DFT results

B19 MoIr was studied in LDA, where its frequency of the lowest Γ-point optical mode (negative values denote imaginary frequencies) equals 112.7 cm-1.
Mg4CuZn in I422 was studied in r²SCAN, where its Drude ħω_p (rms average over x, y and z) equals 6.701 eV, its Drude ħω_p (ab-plane component) equals 6.822 eV, its unscreened plasma frequency along c equals 6.451 eV, its product of resistivity and electron mean free path, averaged over directions equals 11.84 10⁻¹⁶ Ω m², its ρ0λ within the basal plane equals 11.49 10⁻¹⁶ Ω m² and its (ρλ)_c equals 12.60 10⁻¹⁶ Ω m².
Within LDA, MgCa3O4 in Pmmm (remark: doubtful: it includes the strain energy of another functional's geometry) is found to have an E_f of -3.34 eV/atom.
When CuS (hexagonal, P63/mmc) is measured, the formation enthalpy is -53 kJ/mol. cubic copper(II) sulfide (CuS) in F-43m was studied in r²SCAN, where its E_f equals -0.30 eV/atom.
Within HSE06, monoclinic Pb4Zn2S3Se3 in C2/m is found to have a mean Zn-site bond distance (CN = 6) of 2.858 Å.
rhombohedral tricalcium silicate in R3m (uniaxially strained by +1% along [0001], zero transverse strain) was studied in HSE06, where its calculated direct band gap equals 4.837 eV.
monoclinic Cs2TiCl4Br2 in C2/m (cell parameters taken from Cs2HfCl4Br2) was studied in HSE06, where its calculated VBM–CBM gap equals 3.22 eV.
rhombohedral Ta3Mo2 in R-3m was studied in r²SCAN+SOC, where its D(E) averaged from about 0.2 eV below to about 0.2 eV above EF equals 0.743 states/eV per atom.
Mg6SO3Se2 in P1 (+2% biaxial strain in the (100) plane) was studied in DD-RSH-CAM, where its calculated direct band gap equals 3.496 eV.
Within optB88-vdW, tetragonal CsBaSb in P4/nmm is found to have a volume of 51.2 Å^3/atom.
Mg2GeO4 in Fddd was studied in PET-OMat-S (machine-learned potential), where its frequency of the lowest Γ-point optical mode (negative values denote imaginary frequencies) equals -56.19 cm-1.
Within r²SCAN, monoclinic MgCu2GeSeTe3 in Cm (cell parameters taken from MgCu2SiSeTe3) is found to have an average distance from each atom to its closest neighbor of 2.482 Å and a mean Ge-site bond distance (CN = 4) of 2.561 Å.
Y2FeZnO6 in R-3 (on the lattice of La2FeZnO6) was studied in r²SCAN (remark: doubtful; without LO-TO splitting), where its highest-frequency Γ mode without LO–TO splitting equals 594 cm-1.
monoclinic BaSrCa2S8 in P2 was studied in r²SCAN+rVV10, where its volume equals 25.3 Å^3/atom.
Within r²SCAN, GaAl2N2As in Cm (on the lattice of GaAl2N2P) is found to have an average distance from each atom to its closest neighbor of 1.976 Å and a mean As-site bond distance (CN = 4) of 2.350 Å.
trigonal BaLuO6Br in P312 (P = 3 GPa) was studied in r²SCAN, where its volume equals 15.1 Å^3/atom.
MgPtIn in F-43m was studied in SOGGA, where its Debye temperature from elastic constants equals 202.2 K.
YNi3Ag2 in P6/mmm was studied in HSE06 (remark: without LO-TO splitting), where its highest-frequency Γ mode without LO–TO splitting equals 266 cm-1.
Within PET-OMAD-S (machine-learned potential), monoclinic Sc2InN3 in P21/m is found to have an E_f of -1.32 eV/atom.
TiMoCu in P4/nmm (-0.75% biaxial strain in the (100) plane) was studied in LDA, where its D(E) averaged from about 0.2 eV below to about 0.2 eV above EF equals 0.537 states/eV per atom.
Within r²SCAN, Pb2SnSeTe2 in Imm2 is found to have an E_f of -0.47 eV/atom.
Within PBEsol+DMFT, cubic CrIr3 in Pm-3m is found to have a largest lasting magnetic moment of any d shell in the paramagnetic regime of 1.108 μ_B, an instantaneous d-shell moment (maximum over sites) of 2.311 μ_B and a mass enhancement factor of 1.803.
Within r²SCAN, tetragonal BaCuIn5 in P4/mmm is found to have an E_f of -0.21 eV/atom.
Within PET-OMat-S (machine-learned potential), rhombohedral KLi2P in R3m is found to have a Hill shear modulus of 13.39 GPa, an E_VRH of 33.27 GPa, a C11 of 76.22 GPa, a C12 of 6.62 GPa, a C13 of -1.47 GPa and a C33 of 43.68 GPa.
Within SevenNet-l3i5 (machine-learned potential), orthorhombic BaCu2In in Pmma is found to have a bulk modulus of 40 GPa.
Ba2PdGa in R3m was studied in GGA-PBEsol, where its calculated VBM–CBM gap equals 0.00 eV.
Within GGA-PBEsol, CuSc2InN in P4/mmm is found to have a frequency of the lowest Γ-point optical mode (negative values denote imaginary frequencies) of 79.42 cm-1, a ρab (phonon-limited, 300 K) of 21.61 uOhm cm, a c-axis ρe-ph at 300 K of 22.39 uOhm cm, a λep of 0.337 and a 300 K electron mean free path of 6.343 nm.
Within GGA-PBEsol, orthorhombic Hf2Ti2CN3 in Pmmm (cell parameters taken from Hf2Zr2CN3) is found to have an intrinsic resistivity at 300 K of 27.5 uOhm cm.
Within HSEsol, C15 TiCr2 (remark: without LO-TO splitting) is found to have a highest-frequency Γ mode without LO–TO splitting of 423 cm-1.
Within HSE06, α-AgGaO2 in R-3m (+2% uniaxial strain along [11-20]) is found to have an average strain perpendicular to the loading direction of -0.439 %.
Within GGA-PBEsol, cubic Sr2Ir in Fm-3m is found to have an average electron speed at the Fermi level of 3.621 10⁵ m/s, a Drude ħω_p (rms average over x, y and z) of 3.498 eV and a product of resistivity and electron mean free path, averaged over directions of 15.75 10⁻¹⁶ Ω m².
rhombohedral HfTiNi3W in R3m was studied in r²SCAN, where its D(E) averaged from about 0.4 eV below to about 0.4 eV above EF equals 1.108 states/eV per atom, its highest phonon frequency at q = 0 for the cell used in the calculation equals 334.8 cm-1 and its E_mix (ref. HfTiNi4 and HfTiW4, both F-43m) equals 122.1 meV atom⁻¹.